Simulation summary

* Rh4Zn3Sn in R-3m: r2SCAN volume 14.1 Å³ per atom
* Y4AuGa12 in Im-3m: r2SCAN volume 18.9 Å³ per atom
* K8Sb2Po in Immm: r²SCAN+rVV10 volume 39.8 Å³ per atom
* Zr2S3 in R-3: r2SCAN volume 21.1 Å³ per atom